First-principles data

CuInS2 in R3m, neutral S vacancy (next to 3 Cu and 1 In), relative to the pure elements, supercell of 28 atoms by SevenNet-0 (machine-learned potential) → defect formation energy 1.0 eV